Ag5VS4F2 (space group Amm2) / r2SCAN / static dielectric constant κ 17